Calculated properties

With hybrid DFT (HSE06), we obtain for Ba4SiGeO8 (Pmn2_1) (at 8 GPa) a mean atomic volume of 15.1 Å³ per atom.

Calculations on CaZnSiTe4 (I-4) with DFT-PBEsol yield a formation energy from the elements of -0.50 eV per atom.

With DFT (LDA), we obtain for Ti2VB2 (P4/mbm) a calculated band gap of 0.00 eV.

With DFT-PBEsol, we obtain for RbNaGe2H6 (Pm) a static dielectric constant κ of 9.1.

With DFT (r2SCAN), we obtain for NaLiAg2Sr2S4 (Cm) a static dielectric constant κ of 10.8.

Calculations on wolframite indium orthoniobate (sheared by +3% between the [100] and [010] axes) with PET-MAD-S 1.6 (machine-learned potential) yield an elastic strain energy of 1.731 meV per atom and a shearing stress of 1.602 GPa.

With MACE-MPA-0 (machine-learned potential), we obtain for Ca2MgS3 (Immm) (remark: without LO-TO splitting) a top zone-centre optical mode of 259 cm-1.

With DFT (r2SCAN), we obtain for InAlO3 (P2_1/m) (remark: without LO-TO splitting) a top zone-centre optical mode of 799 cm-1.

With DFT (r2SCAN), we obtain for BaSr3H4P4 (Imm2) a direction-averaged hole mass mh (harmonic mean) of 0.640 m_e.

Calculations on Tl2PdHgCl6 (C2/m) (sheared by +4.5% between the [001] and [010] axes) with DFT (r2SCAN) yield a static dielectric constant κ of 11.2.

Calculations on MgSnAs2 (Pna2_1) with DFT-PBEsol (remark: doubtful) yield an average ε∞ of 11.39 and a static refractive index n(0) averaged over directions of 3.375.

Calculations on LaIr2B2N (I4/mmm) with SevenNet-0 (machine-learned potential) yield a bulk modulus K of 245 GPa.

Calculations on Nb3TiRh2 (P4mm) with MS-B86bl yield an average DOS within approximately ±0.2 eV of the Fermi level of 0.892 states/eV per atom.

With DFT-PBEsol, we obtain for MgY3C (Pm-3m) (+3% uniaxial strain parallel to [110]) a lowest zone-centre optic mode frequency (negative when imaginary) of 75.20 cm-1.

Calculations on VGa (Cmcm) (+0.75% biaxial strain parallel to (001)) with DFT (r2SCAN) yield an a-axis lattice constant of 2.713 Å, a cell length b of 10.12 Å, a lattice constant c of 4.085 Å, a ρ of 7.147 g/cm^3, an average nearest-neighbor distance ⟨dNN⟩ of 2.534 Å and a distance from vanadium to the closest atom in its first coordination shell of 2.541 Å.

Calculations on YSc2GaN4 (Cmmm) (ε_biax = -2.4% in the (001) plane, all other strains zero) with PET-OMat-S (machine-learned potential) yield a lowest zone-centre optic mode frequency (negative when imaginary) of 95.88 cm-1.